chalcopyrite CuGaSe2 by r²SCAN+D3(BJ) → lowest optical phonon at the zone centre (negative if imaginary) 64.36 cm⁻¹
Cu3Zn2 (R-3m) by PET-MAD-S 1.6 (machine-learned potential) → lowest optical phonon at the zone centre (negative if imaginary) 48.84 cm⁻¹
trigonal C2Si (P3m1) by PBE → lowest optical phonon at the zone centre (negative if imaginary) 227.2 cm⁻¹, mean electronic relative permittivity 7.095, long-wavelength refractive index (mean over directions) 2.664, birefringence (extraordinary less ordinary index) -0.047
orthorhombic ordered In0.5Al0.5N (Pmc2_1) by PBE → lowest optical phonon at the zone centre (negative if imaginary) 94.36 cm⁻¹
cubic ordered Al0.75In0.25P (P-43m) by GFN1-xTB (tight binding) → lowest optical phonon at the zone centre (negative if imaginary) 79.02 cm⁻¹
cubic HfCo2 (Fd-3m), P = 6 GPa by r2SCAN → lowest optical phonon at the zone centre (negative if imaginary) 121.5 cm⁻¹
tetragonal RuNiAl3 (I4mm) by PET-OMat-S (machine-learned potential) → lowest optical phonon at the zone centre (negative if imaginary) 151.4 cm⁻¹
B6P5As (Cm) by GFN1-xTB (tight binding) → lowest optical phonon at the zone centre (negative if imaginary) 162.1 cm⁻¹
ZrMo2 Laves phase by r2SCAN → lowest optical phonon at the zone centre (negative if imaginary) 171.3 cm⁻¹
trigonal Sn3N4 (P31c) by MACE-MPA-0 (machine-learned potential) → lowest optical phonon at the zone centre (negative if imaginary) 63.45 cm⁻¹
MoCo2Al (Fm-3m) by LDA → lowest optical phonon at the zone centre (negative if imaginary) 165.8 cm⁻¹
rhombohedral InTe (R3m), lattice fixed to that of InSe by PBE+D3(BJ) → lowest optical phonon at the zone centre (negative if imaginary) 36.55 cm⁻¹